Calculated properties

* step CH₃CH₂OH* → CH₃CH₂O* + H* on p-cymene-precovered Ru(0001) (0.6 p-cymene/nm²), 1.59 nm² cell, cymene: p-cymene: RPBE//rev-vdW-DF2 ETS − EIS, with the adsorbed reactant as initial state 0.73 eV, reverse activation barrier from the separately adsorbed products 1.19 eV
* reaction Ni(tmeda)Cl2* → Ni(tmeda)Cl* + Cl* on Ni/Si-terminated NiSi(010) (axes b < a < c), tmeda: tetramethylethylenediamine: optB88-vdW//rev-vdW-DF2 (remark: the same calculation in rev-vdW-DF2 missed its lab check; the barrier may be too low, as DFT didn't follow the whole path; it probably has a faster way to split) ETS − EIS, with the adsorbed reactant as initial state 0.15 eV, transition-state level on the energy profile, with the gas-phase reactant as zero -2.90 eV
* CH₃CHCH₂* → CH₂CHCH₂* + H* on Ir(211) precovered with 7.3 CO/nm², 1.09 nm² cell: optB88-vdW//rev-vdW-DF2 (remark: the same calculation in rev-vdW-DF2 missed its lab check on clean surfaces' barriers; the layer rearranges into a higher form than its reference, and a lower one may exist; the layer has a lower arrangement that the search missed; the barrier may be too high, as the path starts above the reactants' lowest state) ETS − EIS, with the adsorbed reactant as initial state 0.52 eV
* reaction Rh(acac)(cod)* → Rh(acac)* + cod* on Rh(111) precovered with 7.6 O per nm², 1.57 nm² cell, acac: acetylacetonate, cod: 1,5-cyclooctadiene: optB88-vdW//rev-vdW-DF2 (remark: the same calculation in rev-vdW-DF2 missed its lab check on clean surfaces' barriers; the layer rearranges into a higher form than its reference, and a lower one may exist; the layer has a lower arrangement that the search missed; the search may have missed a lower arrangement of the layer; only an estimate, as no saddle converged) ETS − EIS, with the adsorbed reactant as initial state 1.28 eV
* SiH₂Cl₂(ads) → SiH₂Cl(ads) + Cl(ads) on Si-terminated NbSi₂(101̄2), CH₃-precovered at 7.8 nm⁻², 1.53 nm² cell: r2SCAN+rVV10//rev-vdW-DF2 (remark: the same calculation in rev-vdW-DF2 missed its lab check on clean surfaces' barriers; the surface itself rearranges; it may split as it lands; the layer rearranges into a higher form than its reference, and a lower one may exist; may include a further rebuilding of the surface) ETS − EIS, with the adsorbed reactant as initial state 0.97 eV
* breakdown of CHCCHCHC already adsorbed on platinum (111) into CCHCHC* and CH*: optB88-vdW//rev-vdW-DF2 (remark: the same calculation in rev-vdW-DF2 missed its lab check; the saddle has no imaginary mode on a rigid slab) ETS − EIS, with the adsorbed reactant as initial state 1.39 eV
* reaction H₂* → 2 H* on Si-terminated TaSi₂(101̄2) precovered with 11.8 Si per nm², 1.53 nm² cell: rev-vdW-DF2 (remark: this method missed its lab check on clean surfaces' barriers) ETS − EIS, with the adsorbed reactant as initial state 0.61 eV, reverse activation barrier from the separately adsorbed products 1.71 eV, transition-state level on the energy profile, with the gas-phase reactant as zero 0.54 eV
* reaction AlH(CH₃)₂I* → AlH(CH₃)I* + CH₃* on Al/Cu-terminated η2-CuAl(001) (axes b < c < a): r2SCAN+rVV10//rev-vdW-DF2 (remark: the same calculation in rev-vdW-DF2 missed its lab check; the saddle is mainly another motion than the bond's breaking) ETS − EIS, with the adsorbed reactant as initial state 0.77 eV
* H-elimination step cyclo[C(CH₂CH₃)(SiH₃)CHCHCHCH]* → cyclo[C(CH₂CH₃)(SiH₂)CHCHCHCH]* + H* on a CoSi₂(110) slab with Co/Si termination: r2SCAN+rVV10//rev-vdW-DF2 (remark: the same calculation in rev-vdW-DF2 missed its lab check; the barrier may be too low, as DFT didn't follow the whole path; it probably has a faster way to split) ETS − EIS, with the adsorbed reactant as initial state 1.14 eV, transition-state level on the energy profile, with the gas-phase reactant as zero -0.81 eV
* Al(CH₃O)I* → AlI* + CH₃O* on aluminum-terminated D0₂₃-phase ZrAl₃(110): rev-vdW-DF2 (remark: this method missed its lab check) ETS − EIS, with the adsorbed reactant as initial state 0.69 eV
* reaction Al(N(CH3)2)(iPr-amd)* → Al(iPr-amd)* + N(CH3)2* on Al/Cu-terminated θ-CuAl2(101), iPr-amd: N,N'-diisopropylacetamidinate: optB88-vdW//rev-vdW-DF2 (remark: the same calculation in rev-vdW-DF2 missed its lab check) ETS − EIS, with the adsorbed reactant as initial state 0.78 eV
* the reaction Al(CH3)2Cl* → Al(CH3)2* + Cl* on Al/Rh-terminated RhAl(110) precovered with 3.0 PF3 per nm², 1.01 nm² cell: optB88-vdW//rev-vdW-DF2 (remark: the same calculation in rev-vdW-DF2 missed its lab check on clean surfaces' barriers; the saddle has no imaginary mode on a rigid slab) ETS − EIS, with the adsorbed reactant as initial state 0.17 eV, transition-state level on the energy profile, with the gas-phase reactant as zero -1.23 eV, ETS(covered) − ETS(clean), both relative to the gas phase 0.22 eV
* decomposition of adsorbed Hf(NH₂)(HF)F₂ to adsorbed Hf(NH₂)F₂ and adsorbed HF on Hf/N-terminated HfN(100): r2SCAN+rVV10//rev-vdW-DF2 (remark: the same calculation in rev-vdW-DF2 missed its lab check; freeing the products takes more than this barrier; a reactant or product has no intact minimum) ETS − EIS, with the adsorbed reactant as initial state 0.06 eV
* elementary step CH₃NH(ad) → CH₃(ad) + NH(ad) on HfSi(210) terminated by Si atoms (axis order b < c < a): rev-vdW-DF2 (remark: this method missed its lab check) ETS − EIS, with the adsorbed reactant as initial state 1.28 eV
* reaction Ni(CH2CHCH2)(Cp)* → Ni(Cp)* + CH2CHCH2* on Si-terminated NiSi2(111) precovered with 15.6 Ni per nm², 1.15 nm² cell: optB88-vdW//rev-vdW-DF2 (remark: the same calculation in rev-vdW-DF2 missed its lab check on clean surfaces' barriers; DFT didn't follow the whole path) ETS − EIS, with the adsorbed reactant as initial state 0.61 eV, reverse activation barrier from the separately adsorbed products 1.03 eV, transition-state level on the energy profile, with the gas-phase reactant as zero -1.69 eV
* Co(CH₂CHCH₂)(CO)₃* → Co(CH₂CHCH₂)(CO)₂* + CO* on the (100) face of CoSi, Co/Si-terminated, with 6.4 Cl nm⁻² preadsorbed, 1.56 nm² cell: r2SCAN+rVV10//rev-vdW-DF2 (remark: the same calculation in rev-vdW-DF2 missed its lab check on clean surfaces' barriers; the surface itself rearranges; the energy of spin polarization is rev-vdW-DF2's; the layer rearranges into a higher form than its reference, and a lower one may exist; the barrier may be too high, as the path starts above the reactants' lowest state; the saddle has no imaginary mode on a rigid slab; the slab's lower magnetic state isn't used) ETS − EIS, with the adsorbed reactant as initial state 1.10 eV
* reaction Ru(acac)2(CO)2* → Ru(acac)2(CO)* + CO* on Al-terminated RuAl(100) precovered with 2.5 CH3 per nm², 1.61 nm² cell, acac: acetylacetonate: RPBE//rev-vdW-DF2 ETS − EIS, with the adsorbed reactant as initial state 1.08 eV
* reaction dmap* → CH3N(CH3)CH2C(CH3)O* + H* on Al-terminated NiAl(100), dmap: 1-dimethylamino-2-propoxide: rev-vdW-DF2 (remark: this method missed its lab check; the barrier may be too low, as DFT didn't follow the whole path) ETS − EIS, with the adsorbed reactant as initial state 0.93 eV
* surface reaction SiH₂CH₃_ads → SiHCH₃_ads + H_ads on tetragonal MoSi₂(110) terminated by both Mo and Si atoms: r2SCAN+rVV10//rev-vdW-DF2 (remark: the same calculation in rev-vdW-DF2 missed its lab check) ETS − EIS, with the adsorbed reactant as initial state 0.20 eV
* the reaction CH3CH2I* → CH2CH2I* + H* on Mo(110) precovered with 2.3 acac per nm², 1.75 nm² cell, acac: acetylacetonate: optB88-vdW//rev-vdW-DF2 (remark: the same calculation in rev-vdW-DF2 missed its lab check on clean surfaces' barriers; the layer has a lower arrangement that the search missed; the path may rise further; only an estimate, as no saddle converged; a reactant or product has no intact minimum; further bonds break past the saddle) ETS − EIS, with the adsorbed reactant as initial state 0.53 eV
* reaction Al(acac)(CH3)* → Al(acac)* + CH3* on Al-terminated Ni2Al3(10-11), acac: acetylacetonate: RPBE//rev-vdW-DF2 (remark: only an estimate, as no saddle converged) ETS − EIS, with the adsorbed reactant as initial state 1.19 eV
* reaction Sc(acac)3* → Sc(acac)2* + acac* on Al/Sc-terminated Al3Sc(111) precovered with 10.3 Sc per nm², 2.03 nm² cell, acac: acetylacetonate: optB88-vdW//rev-vdW-DF2 (remark: the same calculation in rev-vdW-DF2 missed its lab check on clean surfaces' barriers; the surface itself rearranges; it may split as it lands; the saddle has no imaginary mode on a rigid slab) ETS − EIS, with the adsorbed reactant as initial state 0.40 eV
* CH₃CH(CH₂)OH* → CH₃C(CH₂)OH* + H* on W(110): RPBE//rev-vdW-DF2 ETS − EIS, with the adsorbed reactant as initial state 0.43 eV
* the reaction SiHCl3* → SiHCl2* + Cl* on Si-terminated C54-TiSi2(111) precovered with 3.9 (Cp) per nm², 1.82 nm² cell: r2SCAN+rVV10//rev-vdW-DF2 (remark: the same calculation in rev-vdW-DF2 missed its lab check on clean surfaces' barriers; the layer has a lower arrangement that the search missed) ETS − EIS, with the adsorbed reactant as initial state 1.95 eV, transition-state level on the energy profile, with the gas-phase reactant as zero 1.55 eV
* reaction NiCp(NO)* → Ni(Cp)* + NO* on Ni-terminated δ-Ni2Si(100) (axes b < a < c) precovered with 7.6 H per nm², 1.05 nm² cell: rev-vdW-DF2 (remark: this method missed its lab check on clean surfaces' barriers; the layer rearranges into a higher form than its reference, and a lower one may exist) ETS − EIS, with the adsorbed reactant as initial state 0.56 eV, transition-state level on the energy profile, with the gas-phase reactant as zero -1.79 eV, ETS(covered) − ETS(clean), both relative to the gas phase 0.54 eV
* the reaction AlH(CH3)2* → AlH(CH3)* + CH3* on Al-terminated Al3Ta(110) precovered with 17.2 Al per nm², 1.4 nm² cell: r2SCAN+rVV10//rev-vdW-DF2 (remark: the same calculation in rev-vdW-DF2 missed its lab check on clean surfaces' barriers; the barrier may be too high, as the path starts above the reactants' lowest state) ETS − EIS, with the adsorbed reactant as initial state 0.36 eV, transition-state level on the energy profile, with the gas-phase reactant as zero -0.89 eV, ETS(covered) − ETS(clean), both relative to the gas phase 0.52 eV